Within rev-vdW-DF2, the band of the W-O stretch of O bonded to Hf and two W (one mode per cell) at the reacting site after the step HfCl4 → HfCl3* + Cl* on (2×1)-O on W(110), 0.5 ML, threefold hollow adsorption (in-plane cell area of 1.1 nm²) (remark: not checked against measurements; the product may have lower forms) is found to have an out-of-plane IR intensity per cell of 4.9 km/mol.
Within r²SCAN ΔSCF on r²SCAN+rVV10 geometries, an In atom (in C2H6In; bonded to 2 C, and to O of the surface) of reacted InMe3 (split into C2H7InO (with OH from the slab, with no bond to the surface) and CH3 (on Si)) on Si(111) surface with each topmost Si atom capped by one OH (areal coverage of 0.87 per square nanometer) (remark: not checked against measurements; an idealized termination; other products may be lower) is found to have an initial-state In 3d5/2 CLS referenced to In bonded to 3 C in InMe3 vapor of 0.86 eV.